With r²SCAN+D3(BJ), we obtain for ZrTi3S3Se5 [#8] a crystallographic density Dx of 4.617 g/cc, a mean distance to the closest neighbouring atom of 2.491 Å, a lattice parameter along the a axis of 24.57 Å, a b-axis lattice constant of 3.561 Å, a c of 6.161 Å and a conventional unit-cell parameter β of 104.4 °.

With r2SCAN, we obtain for Al7P4As3 [#160] a crystallographic density Dx of 2.969 g/cc, a mean distance to the closest neighbouring atom of 2.393 Å, a lattice parameter along the a axis of 3.930 Å, a c of 67.42 Å and an avg. NN distance at the Al site (4 neighbors) of 2.408 Å.

With r2SCAN, we obtain for Al2In4NSb5 [#6] a crystallographic density Dx of 5.357 g/cc, a mean distance to the closest neighbouring atom of 2.541 Å, a lattice parameter along the a axis of 7.569 Å, a b-axis lattice constant of 4.355 Å, a c of 10.68 Å and a conventional unit-cell parameter β of 90.33 °.

Calculations on MgInF5 [Immm] with PBEsol yield a crystallographic density Dx of 4.037 g/cc, a lattice parameter along the a axis of 3.680 Å, a b-axis lattice constant of 6.550 Å and a c of 7.989 Å.

With r2SCAN, we obtain for CdAg3 [Pnma] a crystallographic density Dx of 10.05 g/cc, a mean distance to the closest neighbouring atom of 2.909 Å, a lattice parameter along the a axis of 5.109 Å, a b-axis lattice constant of 9.624 Å, a c of 5.859 Å and a minimum nearest-neighbour distance for Ag of 2.891 Å.

With r2SCAN, we obtain for Sr5PbSe6 [P-31m] a crystallographic density Dx of 4.981 g/cc, a mean distance to the closest neighbouring atom of 3.146 Å, a lattice parameter along the a axis of 7.536 Å, a c of 7.586 Å and an avg. NN distance at the Se site (6 neighbors) of 3.148 Å.

With r2SCAN, we obtain for Ge5S2Se2Te [R3m] a crystallographic density Dx of 5.054 g/cc, a mean distance to the closest neighbouring atom of 2.620 Å, a lattice parameter along the a axis of 3.914 Å, a c of 52.97 Å and an avg. NN distance at the Ge site (6 neighbors) of 2.891 Å.

With r2SCAN, we obtain for Zn3Sn3Se4Te2 [C2/m] a crystallographic density Dx of 6.163 g/cc, a mean distance to the closest neighbouring atom of 2.717 Å, a lattice parameter along the a axis of 12.80 Å, a b-axis lattice constant of 5.921 Å, a c of 8.299 Å and a conventional unit-cell parameter β of 105.7 °.